DFT results

Within DFT-LDA, the Mg3Hf2(11-20) surface [R-3m] (11.1 Å thick film) is found to have a density of states within about 0.2 eV of the Fermi level of 0.710 states/eV per atom.
Within BEEF-vdW, In5P2Sb3 [Immm] is found to have a density of states within about 0.2 eV of the Fermi level of 0.553 states/eV per atom.